We ran r2SCAN+rVV10 on interstitial I in Mg4CdTe5 (P3m1) and found that its binding energy (BE) of one additional I atom is -1.72 eV, its partial atomic volume of a single added I atom is 36.5 Å^3 and its M_tot(host cell + one I atom) − M_tot(host cell) is 1 Bohr magnetons.